## YSiS [P4/nmm]
r2SCAN results
spectral width of the hyperbolic region: 0.98 eV
C*ab: 27
CIELAB lightness: 75
CIELAB red–green component: -3
b*: 27
minimum ħω_p over polarizations: 0.89 eV

## BiSb (bismuth antimonide) [R-3m]
r2SCAN+rVV10 results
spectral width of the hyperbolic region: 0.00 eV
C*ab: 3
CIELAB lightness: 90
CIELAB red–green component: -3
b*: -2
minimum ħω_p over polarizations: 2.02 eV

## LiAl5 [Cmcm]
r2SCAN results
spectral width of the hyperbolic region: 0.00 eV
C*ab: 1
CIELAB lightness: 95
CIELAB red–green component: -1
b*: -1
minimum ħω_p over polarizations: 7.11 eV

## CoGa2 [P4/mmm]
r2SCAN results
spectral width of the hyperbolic region: 0.00 eV
C*ab: 8
CIELAB lightness: 66
CIELAB red–green component: -3
b*: 8
minimum ħω_p over polarizations: 4.80 eV

## K2AgAu [Pmma]
r2SCAN+rVV10 results
spectral width of the hyperbolic region: 0.00 eV
C*ab: 9
CIELAB lightness: 66
CIELAB red–green component: 4
b*: -8
minimum ħω_p over polarizations: 1.41 eV

## ordered AgTe0.5S0.5 [Cmc2_1]
r2SCAN+rVV10 results
spectral width of the hyperbolic region: 0.00 eV
C*ab: 3
CIELAB lightness: 64
CIELAB red–green component: 1
b*: -2
minimum ħω_p over polarizations: 1.45 eV

## Na2PdSn [F-43m]
r2SCAN+rVV10 results
spectral width of the hyperbolic region: 0.00 eV
C*ab: 45
CIELAB lightness: 74
CIELAB red–green component: 22
b*: 39
minimum ħω_p over polarizations: 5.99 eV

## Ta3Al2C [P4_132]
r2SCAN results
spectral width of the hyperbolic region: 0.00 eV
C*ab: 4
CIELAB lightness: 78
CIELAB red–green component: 1
b*: 4
minimum ħω_p over polarizations: 2.21 eV

## Ti6SiC4 [Cmcm]
r2SCAN results
spectral width of the hyperbolic region: 0.00 eV
C*ab: 2
CIELAB lightness: 76
CIELAB red–green component: 2
b*: -1
minimum ħω_p over polarizations: 2.18 eV

## Pd4S (tetrapalladium sulfide) [P-42_1c]
r2SCAN results
spectral width of the hyperbolic region: 0.00 eV
C*ab: 5
CIELAB lightness: 73
CIELAB red–green component: 5
b*: 0.0
minimum ħω_p over polarizations: 2.08 eV

## Hf2CN [R-3m]
r2SCAN results
spectral width of the hyperbolic region: 0.00 eV
C*ab: 33
CIELAB lightness: 64
CIELAB red–green component: 19
b*: 26
minimum ħω_p over polarizations: 6.64 eV

## NaHg6Zn [I-42m]
r2SCAN+rVV10 results
spectral width of the hyperbolic region: 0.00 eV
C*ab: 2
CIELAB lightness: 86
CIELAB red–green component: 2
b*: 0.0
minimum ħω_p over polarizations: 4.44 eV

## Sc3Ti4N7 [R3]
r2SCAN results
spectral width of the hyperbolic region: 0.00 eV
C*ab: 35
CIELAB lightness: 53
CIELAB red–green component: 34
b*: 9
minimum ħω_p over polarizations: 4.71 eV

## Ca5As3 [P6_3/mcm]
r2SCAN results
spectral width of the hyperbolic region: 0.00 eV
C*ab: 9
CIELAB lightness: 64
CIELAB red–green component: 2
b*: -9
integrated solar absorptance A_sol of an optically flat surface: 68 %

## ordered Sc2Hf0.5Ti0.5N3 [C2/m]
r2SCAN results
spectral width of the hyperbolic region: 0.00 eV
C*ab: 20
CIELAB lightness: 41
CIELAB red–green component: 8
b*: -18
minimum ħω_p over polarizations: 4.90 eV

## BaZnSbP [P4/nmm]
r2SCAN results
spectral width of the hyperbolic region: 1.02 eV
C*ab: 13
CIELAB lightness: 60
CIELAB red–green component: 13
b*: -3
minimum ħω_p over polarizations: 1.22 eV